{"formula": "amorphous form of InGaZnO4", "case": "Ga atom (with a share of the trapped electrons; neighbours O at 1.90, 1.91 and 1.95 Å; nearest metal In at 2.95 Å; 1.38 Å from the defect) at an O vacancy (charge 0; the missing O was bonded to 3 In and 1 Ga; nearest metals Ga at 1.4 Å, In at 1.9 Å, In at 2.2 Å, In at 2.6 Å and Ga at 3.4 Å)", "xc": "HSE06 ΔSCF on r²SCAN geometries", "remark": "not checked against measurements; a learned potential made the glass", "Ga 2p XPS binding energy shift vs. the mean over Ga atoms in the defect-free film [eV]": -0.10}